Hf4S5Se2Te [Cm], neutral S vacancy (site 2 of 5), 24-atom cell, from the pure elements; r²SCAN+rVV10; defect formation energy: 4.79 eV
Ag3Pt13 [P-6m2, no. 187], neutral Pt vacancy (VPt) (next to 2 Ag and 10 Pt), 48-atom cell, Pt-rich; mBEEF (remark: doubtful: it includes the strain energy of another functional's geometry); defect formation energy: 1.10 eV
GaY2Si2 [P4/mbm, no. 127], neutral Y-on-Ga antisite (YGa), 30-atom cell, from the pure elements; DFT-HSE06 (remark: doubtful: it includes the strain energy of another functional's geometry); defect formation energy: 0.08 eV
BaSi6 [Cmcm, no. 63], neutral Si vacancy (VSi) (site 2 of 3), 28-atom cell, Si-rich; DFT-r2SCAN; defect formation energy: 0.85 eV
Ga6Ta10C [P-31m, no. 162], neutral Ta vacancy (VTa) (site 2 of 3), 34-atom cell, from the pure elements; r²SCAN+D3(BJ); defect formation energy: 1.95 eV
In4Pd4Mg5 [P-1, no. 2], neutral Pd-on-In antisite (PdIn), 26-atom cell, from the pure elements; DFT-PBEsol; defect formation energy: -0.14 eV
CsLaTe2 [P63/mmc], neutral Cs vacancy, 32-atom cell, from the pure elements; r²SCAN+D4; defect formation energy: 3.49 eV
CdZn2O3 [Pm], neutral O vacancy (site 1 of 6), 24-atom cell, from the pure elements; DFT-PBEsol; defect formation energy: 2.66 eV